| Crystal | Symmetry | System | Method | Result |
|---|---|---|---|---|
| CoHf5 | P4/mmm | - | PBEsol | density of states within about 0.2 eV of the Fermi energy 1.042 states/eV per atom; shear modulus (VRH average) 52.55 GPa; VRH Young's modulus 138.2 GPa; elastic tensor component C11 218.1 GPa; elastic tensor component C12 72.69 GPa; elastic tensor component C13 96.32 GPa |
| CaCuPtSr | F-43m | - | BLYP | density of states within about 0.2 eV of the Fermi energy 0.542 states/eV per atom; average band velocity magnitude at EF 5.851 10⁵ m/s |
| L12 NbRu3 | Pm-3m | - | rMS-RPBEl | density of states within about 0.2 eV of the Fermi energy 1.052 states/eV per atom; average band velocity magnitude at EF 5.028 10⁵ m/s |
| YPdAs | P63mc | - | HSE06 | density of states within about 0.2 eV of the Fermi energy 0.122 states/eV per atom; shear modulus (VRH average) 45.26 GPa; VRH Young's modulus 119.2 GPa; elastic tensor component C11 202.7 GPa; elastic tensor component C12 123.4 GPa; elastic tensor component C13 60.06 GPa |
| CaCd3 | Pm-3m | on the lattice of CaIn3 | PBEsol+D3(BJ) | density of states within about 0.2 eV of the Fermi energy 0.570 states/eV per atom; average band velocity magnitude at EF 8.022 10⁵ m/s |
| Y2Ga2Se | R-3m | - | TM | density of states within about 0.2 eV of the Fermi energy 0.240 states/eV per atom |
| ordered Ti0.5Zr1.5Ga | Fmm2 | - | LDA | density of states within about 0.2 eV of the Fermi energy 1.031 states/eV per atom |
| Cu2GaP4Sn | I-4 | on the lattice of Cu2SnSiP4 | PBEsol | density of states within about 0.2 eV of the Fermi energy 0.460 states/eV per atom |
| Ta4W | R-3m | - | PBEsol | density of states within about 0.2 eV of the Fermi energy 1.038 states/eV per atom |
| CrPt4V | Pmmm | -3% uniaxial strain along [010] | AM05 | density of states within about 0.2 eV of the Fermi energy 0.895 states/eV per atom; spin polarization near the Fermi level 20.33 %; maximum atom-resolved spin moment 1.686 μ_B |
| C2TaZr | Pmmn | - | r²SCAN | density of states within about 0.2 eV of the Fermi energy 0.261 states/eV per atom |
| LaAlGe (lanthanum aluminum germanide) | I41md | - | HSE12s | density of states within about 0.2 eV of the Fermi energy 0.123 states/eV per atom |